Simulation summary

We ran r²SCAN+rVV10 on a free-standing (-111) film of 6 cation layers cut from monoclinic (P21/c) ZrO2 (bare, doped with 1 Al for Zr and 1 F for O per 44 Å² cell, dopants in the second cation layer) (remark: not checked against measurements) and found that its average ECN of Al is 5.1, its average length of the bonds formed by aluminum is 1.911 Å, its ⟨q_Bader⟩ of Al is 2.52 e, its average number of cations coordinated to F is 3, its average length of the bonds formed by fluorine is 2.270 Å and its ⟨q_Bader⟩ of F is -0.83 e.